DFT results

## Zr₂PdAg₃In₂ in No. 115
GGA-PBEsol results
resistivity at 300 K: 26 μΩ cm

## ordered Hg₀.₂₅Zn₀.₇₅S in No. 215
Stillinger-Weber (force field) results
remark: without LO-TO splitting
top optical phonon: 461 cm⁻¹

## β1-Cu₃Al in No. 225, uniaxial strain ε = +1.5% along [111]
HSE results
calculated band gap: 0.0 eV

## Rb₂AuF in No. 166
SevenNet-0+D3(BJ) (machine-learned potential) results
energy of formation: -1.4 eV per atom

## Ga₂NP in No. 26
PET-MAD-S 1.6+D3(BJ) (machine-learned potential) results
energy of formation: -0.4 eV per atom

## CrB-type CaSi
HSE results
calculated band gap: 0.0 eV

## CaS₃ in No. 113
DFT-LDA results
energy of formation: -1.2 eV per atom

## Cu₂HgPbS₄ in No. 121
PET-MAD-S 1.6 (machine-learned potential) results
remark: without LO-TO splitting
top optical phonon: 297 cm⁻¹

## Ag₂Rh₅ in No. 139, uniaxial strain ε = +1% along [001]
GGA-PBEsol results
density of states within about 0.2 eV of the Fermi level: 1.146 states/eV per atom
energy relative to the unstrained cell: 0.865 meV/atom
uniaxial stress, positive in tension: 1.911 GPa

## ordered Ga₀.₈Al₀.₂P₀.₂As₀.₈ in No. 160, -0.75% isotropic strain within the (0001) plane
HSE results
lowest optical phonon at the zone centre (negative if imaginary): 48.64 cm⁻¹

## LiAlS₂ in No. 115
TM results
calculated smallest direct gap: 3.408 eV

## Ra₃BaO₄ in No. 65
PET-MAD-S 1.6+D3(BJ) (machine-learned potential) results
lowest optical phonon at the zone centre (negative if imaginary): -74.73 cm⁻¹

## CdSnZn₂Te₄ in No. 82, uniaxial strain ε = -0.75% along [001]
HSE results
remark: without LO-TO splitting
top optical phonon: 168 cm⁻¹

## Cd₂HgSeTe₂ in No. 44
DFT-LDA results
lowest optical phonon at the zone centre (negative if imaginary): 25.73 cm⁻¹

## GeHfN₂O in No. 8
GGA-PBEsol results
calculated band gap: 2.2 eV

## hexagonal LiIO₃
r²SCAN results
calculated band gap: 4.2 eV
experiment: band gap = 4.37 eV (298 K)